Computed values

Mo3TiSi2C6 in P3m1, N_C (site 5 of 6), 1/24 substitution by optB88-vdW (remark: doubtful: the cells may differ in a second way, such as a distortion that only some of them made, so their differences needn't come from the stated change) → average DOS within approximately ±0.4 eV of the Fermi level 0.421 states/eV per atom
spinel VMg2O4 by SCAN+rVV10 → average DOS within approximately ±0.4 eV of the Fermi level 0.363 states/eV per atom, spin polarisation in the vicinity of the Fermi level 100 %, maximum site-projected spin moment 1.022 Bohr magnetons
PdTa2S6 in C2/m, substitutional vanadium impurity at the Ta site, 25% V substitution by HSE06+D3(BJ) (remark: doubtful: the average over energy may be far from the value at the Fermi level itself, and can even change the other way) → average DOS within approximately ±0.4 eV of the Fermi level 0.070 states/eV per atom
Cu3PtSr2As4 in P-4m2 by r²SCAN → average DOS within approximately ±0.4 eV of the Fermi level 0.384 states/eV per atom
Al6Cu2AgNi in Cm, V_Al^0 (site 5 of 6), cell size N_atoms = 30 by HSE06 → average DOS within approximately ±0.4 eV of the Fermi level 0.183 states/eV per atom
Ir2Ni3Cu3Al8 in P4mm, neutral Ir vacancy (8-fold site), 32-atom cell by BLYP → average DOS within approximately ±0.4 eV of the Fermi level 0.304 states/eV per atom
V2UO6 in P-31m, Fe_V, 1/6 substitution by r²SCAN (remark: doubtful) → average DOS within approximately ±0.4 eV of the Fermi level 0.376 states/eV per atom, spin polarisation in the vicinity of the Fermi level 91.67 %
PtIr8 in C2/m by LDA → average DOS within approximately ±0.4 eV of the Fermi level 1.018 states/eV per atom